Simulation summary

| formula | case | method | remark | result |
|---|---|---|---|---|
| amorphous WO3 with 4.1 OH per nm² (a model of tungsten's native oxide) | MoCl5 adsorbed on a full inhibitor layer of ethanol (bound by EtOH + OH* → C2H5O* + H2O; 3.4 per nm²), less one molecule per cell,, 1.46 nm² cell | r2SCAN+rVV10 | not checked against measurements; one patch of a glass that a learned potential made | molecular adsorption energy (negative if bound) -1.06 eV |
| amorphous HfO2 with 6.7 OH per nm² | reaction HfCl4 → HfCl3* + Cl* at a full inhibitor layer of imidazole (bound by imidazole + OH* → C3H3N2* + H2O; 3.3 per nm²), 1.19 nm² cell, gas at 10 Pa | transition-state theory on optB88-vdW//r2SCAN+rVV10 | not checked against measurements; from a constrained structure, not a true saddle; one patch of a glass that a learned potential made; the product can fall back, so it assumes a further step that takes 1 s; with estimated vibrations | log10 of the net rate per site in s⁻¹, ignoring competing reactions (150 °C) -5.9; log10 of the net rate per site in s⁻¹, ignoring competing reactions (250 °C) -4.5; log10 of the net rate per site in s⁻¹, ignoring competing reactions (350 °C) -3.6 |
| bare Ru(0001) | reaction CH3S* + H2O → MeSH + OH* at a full inhibitor layer of methanethiol (bound by MeSH → CH3S* + ½ H2; 6.3 per nm²), 1.57 nm² cell, gas at 10 Pa | transition-state theory on optB88-vdW//r2SCAN+rVV10 | r2SCAN+rVV10 missed its lab check on layers' densities and losses; a higher saddle may lie on the way; the loss may only thin the layer | log10 of the net rate per site in s⁻¹, ignoring competing reactions (150 °C) -12.7; log10 of the net rate per site in s⁻¹, ignoring competing reactions (250 °C) -9.2; log10 of the net rate per site in s⁻¹, ignoring competing reactions (350 °C) -6.9; log10 of the net rate per site in s⁻¹, ignoring competing reactions (450 °C) -5.2 |
| amorphous Si₃N₄ with 4.3 NH₂ and 4.3 NH per 100 Å² of surface | H2O adsorbed on a full inhibitor layer of octylphosphonic acid (bound by OctPO3H2 + NH2* → PC8H18O3* + NH3; 4.3 per nm²), 1.16 nm² cell | r2SCAN+rVV10 | one patch of a glass that a learned potential made; the slab has a lower form | change in the cell's dipole moment on adsorption (positive if its positive end points outward) 0.18 e Å; zero-point correction to the adsorption energy 0.11 eV; harmonic entropy of adsorption (250 °C, 1 bar) -156 J/(mol K) |
| rutile SnO₂(110) with 4.7 nm⁻² terminal OH and 4.7 nm⁻² bridging OH | bis(ethylcyclopentadienyl)ruthenium adsorbed on a full inhibitor layer of (dimethylamino)trimethylsilane (bound by SiMe3(NMe2) + H* → SiC3H9* + C2H7N; 2.3 per nm²), less one molecule per cell,, 1.29 nm² cell | optB88-vdW//r2SCAN+rVV10 | not checked against measurements; sensitive to the slab's thickness | molecular adsorption energy (negative if bound) -1.31 eV |
| bare W(110) | reaction HfCl4 → HfCl3* + Cl* at a full inhibitor layer of trimethylamine (bound by NMe3 → C3H8N* + ½ H2; 3.4 per nm²), 1.48 nm² cell, gas at 10 Pa | transition-state theory on r2SCAN+rVV10 | not checked against measurements; from a constrained structure, not a true saddle; the inhibitors move aside, over an unknown barrier; the top may be a constrained point on the way into the layer; with estimated vibrations | Arrhenius activation energy of the reaction from the adsorbed state (250 °C) 0.21 eV; log10 of the prefactor of the reaction from the adsorbed state in s⁻¹ (250 °C) 11.6 |
| wurtzite CoO(0001) with 5.7 bridging OH per nm² (a model of native cobalt oxide) | reaction MoO2Cl2 → MoO2Cl* + Cl* at a full inhibitor layer of butanethiol (bound by BuSH + OH* → C4H9S* + H2O; 5.7 per nm²), less one molecule per cell,, 1.40 nm² cell | HSE06-D3(BJ)//r2SCAN+rVV10 | not checked against measurements; from a constrained structure, not a true saddle; the top may be a constrained point on the way into the layer | transition-state energy (relative to the separated reactants) 0.13 eV; shift of the transition-state energy by the inhibitor (inhibited less uninhibited surface, each at its best site) 2.70 eV |
| bare Cu(111) | reaction C4H7O2* + H2O → nPrCOOH + OH* at a full inhibitor layer of butanoic acid (bound by nPrCOOH → C4H7O2* + ½ H2; 6.1 per nm²), 1.48 nm² cell, gas at 10 Pa | transition-state theory on rev-vdW-DF2//r2SCAN+rVV10 | r2SCAN+rVV10 missed its lab check on layers' densities and losses; a higher saddle may lie on the way; a lower path may exist; includes a rearrangement of the surface; may be too slow, as its settled product isn't used | log10 of the net rate per site in s⁻¹, ignoring competing reactions (150 °C) -4.6; log10 of the net rate per site in s⁻¹, ignoring competing reactions (250 °C) -3.5; log10 of the net rate per site in s⁻¹, ignoring competing reactions (350 °C) -2.8; log10 of the net rate per site in s⁻¹, ignoring competing reactions (450 °C) -2.3 |
| bare TiN(100) | Mo(CO)6 adsorbed on a full inhibitor layer of iodoethane (bound by EtI → C2H5* + I*; 1.7 per nm²), 1.78 nm² cell | transition-state theory on rev-vdW-DF2//r2SCAN+rVV10 | not checked against measurements; its electronic state is in doubt; with estimated vibrations | Arrhenius activation energy of molecular desorption (250 °C) 1.05 eV; log10 of the rate constant of molecular desorption in s⁻¹ (150 °C) 6.3; log10 of the rate constant of molecular desorption in s⁻¹ (250 °C) 8.7; log10 of the rate constant of molecular desorption in s⁻¹ (350 °C) 10.4 |
| bare Mo(110) | reaction C4H11OSi* → CH3* + C3H8OSi* at a full inhibitor layer of methoxytrimethylsilane (bound by SiMe3(OMe) → SiC4H11O* + ½ H2; 2.6 per nm²), 1.54 nm² cell | transition-state theory on r2SCAN+rVV10 | this method missed its lab check on layers' densities and losses; a higher saddle may lie on the way; other bonds change too; with estimated vibrations | Arrhenius activation energy of the forward reaction (250 °C) 0.68 eV; log10 of the prefactor of the forward reaction in s⁻¹ (250 °C) 12.9; log10 of the rate constant of the forward reaction in s⁻¹ (250 °C) 6.3; log10 of the forward rate per site in s⁻¹, ignoring the reverse reaction (250 °C) 6.3 |
| NiSi(010) without adsorbates, in the Pnma convention that takes b as the shortest axis | reaction Ru(dmbd)(CO)3 → C9H9O3Ru* + H* (by C-H scission; Ru(dmbd)(CO)3 = tricarbonyl(2,3-dimethylbutadiene)ruthenium), 1.13 nm² cell, gas at 10 Pa | transition-state theory on r2SCAN+rVV10 | this method missed its lab check on sticking probabilities; a lower path may exist; a lower, reacted state exists; assumes that the H is carried off; includes a rearrangement of the surface; the slab has a lower form | log10 of the net rate per site in s⁻¹, ignoring competing reactions (150 °C) 0.0; log10 of the net rate per site in s⁻¹, ignoring competing reactions (250 °C) 2.8; log10 of the net rate per site in s⁻¹, ignoring competing reactions (350 °C) 3.8; log10 of the net rate per site in s⁻¹, ignoring competing reactions (450 °C) 3.3 |
| bare Rh(111) slab | reaction [C6H6N]* + Ru(tmm)(CO)3 → [C6H6N]Ru(tmm)(CO)2* + CO (Ru(tmm)(CO)3 = tricarbonyl(trimethylenemethane)ruthenium) at a full inhibitor layer of aniline (bound by aniline → C6H6N* + ½ H2; 3.0 per nm²), 0.99 nm² cell | r2SCAN+rVV10 | not checked against measurements; r2SCAN+rVV10's magnetism here may be an artefact | reaction energy (from the separated reactants to the adsorbed products) 0.37 eV; reaction energy (from the separated reactants to the separated products) 0.74 eV |